Simulation summary

At the r²SCAN level, wurtzite AlN with Ga on 4.17% of the cation sites and Y on 4.17% of the cation sites (stress-free, one quasi-random Al44Ga2Y2N48 cell) shows a piezoelectrically stiffened longitudinal sound velocity along the c axis of 10.45 km/s.
At the transition-state theory on PBEsol level, an isolated Cu adatom on 1 ML pseudomorphic Rh/Cu(111) (remark: not checked against measurements; the added element's arrangement is assumed; only a scale, as the barrier is under 3 kT) shows an adatom hop rate per path along the easy diffusion direction at 25 °C of 1.1e+11 s⁻¹, an adatom hop rate per path along the easy diffusion direction at 100 °C of 1.9e+11 s⁻¹, an adatom hop rate per path along the easy diffusion direction at 250 °C of 3.8e+11 s⁻¹ and an adatom hop rate per path along the easy diffusion direction at 400 °C of 5.5e+11 s⁻¹.
According to r2SCAN+rVV10 with HSE06 band edges, the Re_Ge defect in alpha-GeTe (remark: a charge may not be stable; this method missed its lab check) has a maximum stable charge state of 2 e.
At the DD-r2SCAN level, S on O's site in monoclinic HfO2 in P21/c (on the O site with 3 Hf neighbours at a mean 2.08 Å, net spin 1 μB at charge +5 and 0 μB at charge +4) (remark: it has rearranged away from the named sites; one charge is never the lowest (negative U); the same atoms are lower as another defect; an unsure charge correction; the host also self-traps holes; such barriers missed their lab check, and real ones can be far lower) shows a classical hole capture barrier at charge +4 from the configuration coordinate diagram of 0.09 eV and a Marcus barrier for hole capture in charge state +4 of 0.07 eV.